TaFe4Pt (space group F-43m) was studied in r2SCAN, where its electric field gradient Vzz at Ta equals 0.00 ×10²¹ V/m², its electric field gradient Vzz at Fe equals -5.42 ×10²¹ V/m², its EFG asymmetry (Fe) equals 0.00 and its electric field gradient Vzz at Pt equals 0.00 ×10²¹ V/m². La2IrS (space group R-3m) was studied in r2SCAN+rVV10, where its electric field gradient Vzz at La equals -3.57 ×10²¹ V/m², its EFG asymmetry (La) equals 0.00, its La quadrupolar coupling constant CQ (absolute value) equals 17.8 MHz, its highest ν_NQR(La) equals 3.81 MHz, its electric field gradient Vzz at S equals -0.08 ×10²¹ V/m² and its EFG asymmetry (S) equals 0.00. Within r2SCAN+rVV10, InSnF3 (space group No. 11) is found to have an electric field gradient Vzz at In of 5.97 ×10²¹ V/m², an EFG asymmetry (In) of 0.20, an In quadrupolar coupling constant CQ (absolute value) of 112 MHz, a highest ν_NQR(In) of 18.5 MHz, an electric field gradient Vzz at Sn of -24.7 ×10²¹ V/m² and an EFG asymmetry (Sn) of 0.03. SrLaAuZn (space group No. 99) was studied in r2SCAN, where its electric field gradient Vzz at Sr equals -1.07 ×10²¹ V/m², its EFG asymmetry (Sr) equals 0.00, its Sr quadrupolar coupling constant CQ (absolute value) equals 7.87 MHz, its highest ν_NQR(Sr) equals 1.31 MHz, its electric field gradient Vzz at La equals 2.06 ×10²¹ V/m² and its EFG asymmetry (La) equals 0.00. Within r2SCAN, La3WC3 (space group No. 63) is found to have an electric field gradient Vzz at W of 56.9 ×10²¹ V/m² and an EFG asymmetry (W) of 0.42. La6Ir3Cu (space group P21/m) was studied in r2SCAN, where its electric field gradient Vzz at Cu equals -2.30 ×10²¹ V/m², its EFG asymmetry (Cu) equals 0.51, its Cu quadrupolar coupling constant CQ (absolute value) equals 12.2 MHz and its highest ν_NQR(Cu) equals 6.38 MHz. Within r2SCAN, K3ErSi3O8(OH)2 (space group No. 62) is found to have an electric field gradient Vzz at H of 2.63 ×10²¹ V/m², an EFG asymmetry (H) of 0.07, a H quadrupolar coupling constant CQ (absolute value) of 0.182 MHz and a highest ν_NQR(H) of 0.139 MHz. Tl3YAc2S6 (space group No. 12) was studied in r2SCAN+rVV10, where its electric field gradient Vzz at Y equals 1.70 ×10²¹ V/m², its EFG asymmetry (Y) equals 0.53, its electric field gradient Vzz at Ac equals 15.4 ×10²¹ V/m² and its EFG asymmetry (Ac) equals 0.19. K2Li2P2O7 (space group No. 15) was studied in r2SCAN, where its electric field gradient Vzz at K equals 1.99 ×10²¹ V/m², its EFG asymmetry (K) equals 0.76, its K quadrupolar coupling constant CQ (absolute value) equals 2.91 MHz, its highest ν_NQR(K) equals 1.59 MHz, its electric field gradient Vzz at Li equals -0.096 ×10²¹ V/m² and its EFG asymmetry (Li) equals 0.16. Within r2SCAN, FrY2CuS4 (space group No. 63) is found to have an electric field gradient Vzz at Fr of -14.2 ×10²¹ V/m², an EFG asymmetry (Fr) of 0.93, an electric field gradient Vzz at Y of 1.35 ×10²¹ V/m², an EFG asymmetry (Y) of 0.57, an electric field gradient Vzz at Cu of -3.39 ×10²¹ V/m² and an EFG asymmetry (Cu) of 0.25. Within r2SCAN+U, CoFe5(PO4)6 (space group R3) is found to have an electric field gradient Vzz at Co of -19.3 ×10²¹ V/m², an EFG asymmetry (Co) of 0.00, a Co quadrupolar coupling constant CQ (absolute value) of 196 MHz and a highest ν_NQR(Co) of 42.1 MHz. Within r2SCAN, Ba2CuZn7 (space group P-4m2) is found to have an electric field gradient Vzz at Ba of -4.21 ×10²¹ V/m², an EFG asymmetry (Ba) of 0.15, a Ba quadrupolar coupling constant CQ (absolute value) of 24.0 MHz, a highest ν_NQR(Ba) of 12.0 MHz, an electric field gradient Vzz at Cu of 3.67 ×10²¹ V/m² and an EFG asymmetry (Cu) of 0.00.